{"compound": "polar orthorhombic (Pca21) Hf0.5Zr0.5O2 with Mg on 3.12% of the cation sites and compensating vacancies on 1.56% of the O sites", "system": "(001) film at +3% biaxial strain, one quasi-random Zr16Hf15MgO63 cell, single domain, axis 1 the long one and 3 along the polarization as counted from fluorite", "method": "r²SCAN+rVV10", "remark": "not checked against measurements", "piezoelectric tensor component e33 [C/m²]": -2.36, "piezoelectric tensor component e31 [C/m²]": -3.82, "piezoelectric tensor component e32 [C/m²]": -2.27, "piezoelectric tensor component e15 [C/m²]": -0.71, "piezoelectric tensor component e24 [C/m²]": 0.34}
{"compound": "La-substituted wurtzite Al0.75Sc0.25N (16.7% cation-site substitution)", "system": "(0001) film at -3% biaxial strain, one quasi-random Al28Sc12La8N48 cell, single domain", "method": "LDA", "remark": "not checked against measurements", "piezoelectric tensor component e33 [C/m²]": 1.29, "piezoelectric tensor component e31 [C/m²]": -0.91, "piezoelectric tensor component e15 [C/m²]": -0.98, "piezoelectric stress constant e31,f of a clamped thin film [C/m²]": -1.50}
{"compound": "Sm-doped polar orthorhombic HfO2 (Pca2₁) with Sm on 12.5% of cation sites and charge-compensating vacancies on 3.12% of O sites", "system": "stress-free, one quasi-random Hf28Sm4O62 cell, single domain, axis 1 the long one and 3 along the polarization as counted from fluorite", "method": "LDA", "remark": "not checked against measurements", "piezoelectric tensor component e33 [C/m²]": -0.97, "piezoelectric tensor component e31 [C/m²]": -0.01, "piezoelectric tensor component e32 [C/m²]": -1.01, "piezoelectric tensor component e15 [C/m²]": 0.31, "piezoelectric tensor component e24 [C/m²]": 0.78}
{"compound": "polar orthorhombic (Pca21) HfO2 with Al on 6.25% of the cation sites and Nb on 6.25% of the cation sites", "system": "(001) film at -2% biaxial strain, one quasi-random Hf28Al2Nb2O64 cell, single domain, axis 1 the long one and 3 along the polarization as counted from fluorite", "method": "r²SCAN+rVV10", "remark": "not checked against measurements", "piezoelectric tensor component e33 [C/m²]": -0.79, "piezoelectric tensor component e31 [C/m²]": -1.30, "piezoelectric tensor component e32 [C/m²]": -1.59, "piezoelectric tensor component e15 [C/m²]": -0.19, "piezoelectric tensor component e24 [C/m²]": 0.66}
{"compound": "Gd-doped polar orthorhombic ZrO2 (Pca2₁) with Gd on 6.25% of cation sites and charge-compensating vacancies on 1.56% of O sites", "system": "(001) film at +3% biaxial strain, one quasi-random Zr30Gd2O63 cell, single domain, axis 1 the long one and 3 along the polarization as counted from fluorite", "method": "r²SCAN+rVV10", "remark": "not checked against measurements", "piezoelectric tensor component e33 [C/m²]": -2.22, "piezoelectric tensor component e31 [C/m²]": -3.34, "piezoelectric tensor component e32 [C/m²]": -2.29, "piezoelectric tensor component e15 [C/m²]": -0.52, "piezoelectric tensor component e24 [C/m²]": 0.55}
{"compound": "In-substituted wurtzite AlN (16.7% cation-site substitution)", "system": "stress-free, one quasi-random Al40In8N48 cell, single domain", "method": "HSE06", "remark": "not checked against measurements", "piezoelectric tensor component e33 [C/m²]": 1.37, "piezoelectric tensor component e31 [C/m²]": -0.59, "piezoelectric tensor component e15 [C/m²]": -0.35, "piezoelectric stress constant e31,f of a clamped thin film [C/m²]": -0.99}
{"compound": "Fe-doped polar orthorhombic HfO2 (Pca2₁) with Fe on 12.5% of cation sites and charge-compensating vacancies on 3.12% of O sites", "system": "stress-free, one quasi-random Hf28Fe4O62 cell, single domain, axis 1 the long one and 3 along the polarization as counted from fluorite", "method": "HSE06", "remark": "not checked against measurements", "piezoelectric tensor component e33 [C/m²]": -1.34, "piezoelectric tensor component e31 [C/m²]": -1.85, "piezoelectric tensor component e32 [C/m²]": -1.35, "piezoelectric tensor component e15 [C/m²]": -0.23, "piezoelectric tensor component e24 [C/m²]": 0.35}
{"compound": "noncentrosymmetric orthorhombic Pca2₁ polymorph of ZrO2", "system": "(011) film at -1% biaxial strain, single domain, axis 1 the long one and 3 along the polarization as counted from fluorite", "method": "PBEsol", "remark": "not checked against measurements", "piezoelectric tensor component e33 [C/m²]": -1.59, "piezoelectric tensor component e31 [C/m²]": -1.22, "piezoelectric tensor component e32 [C/m²]": -1.69, "piezoelectric tensor component e15 [C/m²]": -0.16, "piezoelectric tensor component e24 [C/m²]": 0.83}
{"compound": "Al–Ga co-doped polar o-phase ZrO2 (Pca2_1) with Al on 3.12% and Ga on 3.12% of cation sites, compensated by vacancies on 1.56% of O sites", "system": "stress-free, one quasi-random Zr30AlGaO63 cell, single domain, axis 1 the long one and 3 along the polarization as counted from fluorite", "method": "PBEsol", "remark": "not checked against measurements; functionals disagree widely", "piezoelectric tensor component e33 [C/m²]": -1.58}
{"compound": "polar orthorhombic (Pca21) HfO2 with Gd on 6.25% of the cation sites and Nb on 6.25% of the cation sites", "system": "stress-free, one quasi-random Hf28Gd2Nb2O64 cell, single domain, axis 1 the long one and 3 along the polarization as counted from fluorite", "method": "r²SCAN", "remark": "not checked against measurements", "piezoelectric tensor component e33 [C/m²]": -1.39, "piezoelectric tensor component e31 [C/m²]": -2.08, "piezoelectric tensor component e32 [C/m²]": -1.58, "piezoelectric tensor component e15 [C/m²]": -0.32, "piezoelectric tensor component e24 [C/m²]": 0.70}
{"compound": "polar orthorhombic (Pca21) HfO2 with Ga on 12.5% of the cation sites and Ta on 12.5% of the cation sites", "system": "stress-free, one quasi-random Hf24Ga4Ta4O64 cell, single domain, axis 1 the long one and 3 along the polarization as counted from fluorite", "method": "PBEsol", "remark": "not checked against measurements; functionals disagree widely", "piezoelectric tensor component e33 [C/m²]": -1.72}
{"compound": "Gd-substituted wurtzite GaN (33.3% cation-site substitution)", "system": "stress-free, one quasi-random Ga32Gd16N48 cell, single domain", "method": "PBEsol", "remark": "not checked against measurements", "piezoelectric tensor component e33 [C/m²]": 1.62, "piezoelectric tensor component e31 [C/m²]": -0.65, "piezoelectric tensor component e15 [C/m²]": -0.35, "piezoelectric stress constant e31,f of a clamped thin film [C/m²]": -1.51}
{"compound": "polar orthorhombic (Pca21) HfO2 with Gd on 6.25% of the cation sites and compensating vacancies on 1.56% of the O sites", "system": "(001) film at +1% biaxial strain, one quasi-random Hf30Gd2O63 cell, single domain, axis 1 the long one and 3 along the polarization as counted from fluorite", "method": "r²SCAN", "remark": "not checked against measurements", "piezoelectric tensor component e33 [C/m²]": -1.62, "piezoelectric tensor component e31 [C/m²]": -2.38, "piezoelectric tensor component e32 [C/m²]": -1.60, "piezoelectric tensor component e15 [C/m²]": -0.46, "piezoelectric tensor component e24 [C/m²]": 0.48}
{"compound": "B-substituted wurtzite GaN (4.17% cation-site substitution)", "system": "(0001) film at -2% biaxial strain, one quasi-random Ga46B2N48 cell, single domain", "method": "PBEsol", "remark": "not checked against measurements", "piezoelectric tensor component e33 [C/m²]": 0.49, "piezoelectric tensor component e31 [C/m²]": -0.61, "piezoelectric tensor component e15 [C/m²]": -0.39, "piezoelectric stress constant e31,f of a clamped thin film [C/m²]": -0.73}
{"compound": "polar orthorhombic (Pca21) HfO2 with Pr on 6.25% of the cation sites and compensating vacancies on 1.56% of the O sites", "system": "stress-free, one quasi-random Hf30Pr2O63 cell, single domain, axis 1 the long one and 3 along the polarization as counted from fluorite", "method": "r²SCAN+rVV10", "remark": "not checked against measurements", "piezoelectric tensor component e33 [C/m²]": -1.50, "piezoelectric tensor component e31 [C/m²]": -1.57, "piezoelectric tensor component e32 [C/m²]": -1.53, "piezoelectric tensor component e15 [C/m²]": -0.27, "piezoelectric tensor component e24 [C/m²]": 0.59}
{"compound": "wurtzite Zn0.67Mg0.33O with Y on 8.33% of the cation sites and compensating vacancies on 4.17% of the cation sites", "system": "stress-free, one quasi-random Zn26Mg16Y4O48 cell, single domain", "method": "r²SCAN", "remark": "not checked against measurements", "piezoelectric tensor component e33 [C/m²]": 1.52, "piezoelectric tensor component e31 [C/m²]": -0.76, "piezoelectric tensor component e15 [C/m²]": -0.55, "piezoelectric stress constant e31,f of a clamped thin film [C/m²]": -1.67}
{"compound": "polar orthorhombic (Pca21) ZrO2 with In on 6.25% of the cation sites and Ta on 6.25% of the cation sites", "system": "stress-free, one quasi-random Zr28In2Ta2O64 cell, single domain, axis 1 the long one and 3 along the polarization as counted from fluorite", "method": "PBEsol", "remark": "not checked against measurements", "piezoelectric tensor component e33 [C/m²]": -1.59, "piezoelectric tensor component e31 [C/m²]": -1.90, "piezoelectric tensor component e32 [C/m²]": -1.76, "piezoelectric tensor component e15 [C/m²]": -0.28, "piezoelectric tensor component e24 [C/m²]": 0.76}
{"compound": "Ti-doped polar orthorhombic ZrO2 (Pca2₁) with Ti on 6.25% of cation sites", "system": "(111) film at -1% biaxial strain, one quasi-random Zr30Ti2O64 cell, single domain, axis 1 the long one and 3 along the polarization as counted from fluorite", "method": "r²SCAN", "remark": "not checked against measurements", "piezoelectric tensor component e33 [C/m²]": -2.01, "piezoelectric tensor component e31 [C/m²]": -2.58, "piezoelectric tensor component e32 [C/m²]": -2.42, "piezoelectric tensor component e15 [C/m²]": -0.45, "piezoelectric tensor component e24 [C/m²]": 0.72}
{"compound": "Lu-substituted wurtzite Al0.83Sc0.17N (8.33% cation-site substitution)", "system": "stress-free, one quasi-random Al36Sc8Lu4N48 cell, single domain", "method": "r²SCAN+rVV10", "remark": "not checked against measurements", "piezoelectric tensor component e33 [C/m²]": 2.17, "piezoelectric tensor component e31 [C/m²]": -0.72, "piezoelectric tensor component e15 [C/m²]": -0.28, "piezoelectric stress constant e31,f of a clamped thin film [C/m²]": -1.84}
{"compound": "B-substituted wurtzite AlN (16.7% cation-site substitution)", "system": "(0001) film at -3% biaxial strain, one quasi-random Al40B8N48 cell, single domain", "method": "r²SCAN+rVV10", "remark": "not checked against measurements; linear only in small strains; functionals disagree widely", "piezoelectric tensor component e33 [C/m²]": -0.43}
{"compound": "Y-substituted wurtzite GaN (33.3% cation-site substitution)", "system": "(0001) film at -1% biaxial strain, one quasi-random Ga32Y16N48 cell, single domain", "method": "PBEsol", "remark": "not checked against measurements", "piezoelectric tensor component e33 [C/m²]": 1.63, "piezoelectric tensor component e31 [C/m²]": -0.71, "piezoelectric tensor component e15 [C/m²]": -0.44, "piezoelectric stress constant e31,f of a clamped thin film [C/m²]": -1.61}
{"compound": "noncentrosymmetric orthorhombic Pca2₁ polymorph of HfO2", "system": "(101) film at +2% biaxial strain, single domain, axis 1 the long one and 3 along the polarization as counted from fluorite", "method": "PBEsol", "remark": "not checked against measurements", "piezoelectric tensor component e33 [C/m²]": -1.40, "piezoelectric tensor component e31 [C/m²]": -2.24, "piezoelectric tensor component e32 [C/m²]": -1.46, "piezoelectric tensor component e15 [C/m²]": -0.34, "piezoelectric tensor component e24 [C/m²]": 0.71}
{"compound": "wurtzite GaN with Ca on 8.33% of the cation sites and Ti on 8.33% of the cation sites", "system": "(0001) film at +2% biaxial strain, one quasi-random Ga40Ca4Ti4N48 cell, single domain", "method": "LDA", "remark": "not checked against measurements", "piezoelectric tensor component e33 [C/m²]": 1.53, "piezoelectric tensor component e31 [C/m²]": -0.22, "piezoelectric tensor component e15 [C/m²]": -0.20, "piezoelectric stress constant e31,f of a clamped thin film [C/m²]": -0.79}
{"compound": "polar orthorhombic (Pca21) HfO2 with La on 12.5% of the cation sites and compensating vacancies on 3.12% of the O sites", "system": "(111) film at 0% biaxial strain, one quasi-random Hf28La4O62 cell, single domain, axis 1 the long one and 3 along the polarization as counted from fluorite", "method": "LDA", "remark": "not checked against measurements; the polar phase is strongly distorted", "piezoelectric tensor component e33 [C/m²]": -0.22, "piezoelectric tensor component e31 [C/m²]": -0.42, "piezoelectric tensor component e32 [C/m²]": -0.92, "piezoelectric tensor component e15 [C/m²]": 0.25, "piezoelectric tensor component e24 [C/m²]": 0.77}
{"compound": "Ca/Hf co-substituted wurtzite AlN with cation-site fractions of 8.33% Ca and 8.33% Hf", "system": "stress-free, one quasi-random Al40Ca4Hf4N48 cell, single domain", "method": "r²SCAN", "remark": "not checked against measurements", "piezoelectric tensor component e33 [C/m²]": 1.67, "piezoelectric tensor component e31 [C/m²]": -0.62, "piezoelectric tensor component e15 [C/m²]": -0.33, "piezoelectric stress constant e31,f of a clamped thin film [C/m²]": -1.28}
{"compound": "wurtzite AlN with Sr on 25% of the cation sites and Zr on 25% of the cation sites", "system": "stress-free, one quasi-random Al24Sr12Zr12N48 cell, single domain", "method": "r²SCAN", "remark": "not checked against measurements", "piezoelectric tensor component e33 [C/m²]": 1.88, "piezoelectric tensor component e31 [C/m²]": -0.41, "piezoelectric tensor component e15 [C/m²]": -0.33, "piezoelectric stress constant e31,f of a clamped thin film [C/m²]": -1.69}
{"compound": "polar orthorhombic (Pca21) Hf0.5Zr0.5O2 with Ca on 6.25% of the cation sites and compensating vacancies on 3.12% of the O sites", "system": "stress-free, one quasi-random Hf15Zr15Ca2O62 cell, single domain, axis 1 the long one and 3 along the polarization as counted from fluorite", "method": "HSE06", "remark": "not checked against measurements", "piezoelectric tensor component e33 [C/m²]": -0.95, "piezoelectric tensor component e31 [C/m²]": -1.25, "piezoelectric tensor component e32 [C/m²]": -1.45, "piezoelectric tensor component e15 [C/m²]": -0.23, "piezoelectric tensor component e24 [C/m²]": 0.51}
{"compound": "wurtzite Al0.67Sc0.33N with Y on 8.33% of the cation sites", "system": "stress-free, one quasi-random Al28Sc16Y4N48 cell, single domain", "method": "r²SCAN+rVV10", "remark": "not checked against measurements", "piezoelectric tensor component e33 [C/m²]": 2.60, "piezoelectric tensor component e31 [C/m²]": -0.74, "piezoelectric tensor component e15 [C/m²]": -0.28, "piezoelectric stress constant e31,f of a clamped thin film [C/m²]": -2.51}
{"compound": "wurtzite ZnO with uncompensated vacancies on 6.25% of the O sites", "system": "stress-free, Zn48O45 cell, single domain", "method": "LDA", "remark": "not checked against measurements", "piezoelectric tensor component e33 [C/m²]": 1.19, "piezoelectric tensor component e31 [C/m²]": -0.56, "piezoelectric tensor component e15 [C/m²]": -0.43, "piezoelectric stress constant e31,f of a clamped thin film [C/m²]": -1.14}
{"compound": "wurtzite AlN with Mg on 12.5% of the cation sites and Hf on 12.5% of the cation sites", "system": "stress-free, one quasi-random Al36Mg6Hf6N48 cell, single domain", "method": "LDA", "remark": "not checked against measurements", "piezoelectric tensor component e33 [C/m²]": 2.67, "piezoelectric tensor component e31 [C/m²]": -0.81, "piezoelectric tensor component e15 [C/m²]": -0.30, "piezoelectric stress constant e31,f of a clamped thin film [C/m²]": -2.29}
{"compound": "wurtzite Ga0.75Sc0.25N with B on 12.5% of the cation sites", "system": "stress-free, one quasi-random Ga30Sc12B6N48 cell, single domain", "method": "r²SCAN+rVV10", "remark": "not checked against measurements", "piezoelectric tensor component e33 [C/m²]": 2.12, "piezoelectric tensor component e31 [C/m²]": -0.48, "piezoelectric tensor component e15 [C/m²]": -0.19, "piezoelectric stress constant e31,f of a clamped thin film [C/m²]": -1.51}
{"compound": "Ca-doped polar orthorhombic Hf0.5Zr0.5O2 (Pca2₁) with Ca on 3.12% of cation sites and charge-compensating vacancies on 1.56% of O sites", "system": "(111) film at +3% biaxial strain, one quasi-random Zr16Hf15CaO63 cell, single domain, axis 1 the long one and 3 along the polarization as counted from fluorite", "method": "PBEsol", "remark": "not checked against measurements", "piezoelectric tensor component e33 [C/m²]": -1.22, "piezoelectric tensor component e31 [C/m²]": -2.49, "piezoelectric tensor component e32 [C/m²]": -1.95, "piezoelectric tensor component e15 [C/m²]": -0.38, "piezoelectric tensor component e24 [C/m²]": 0.90}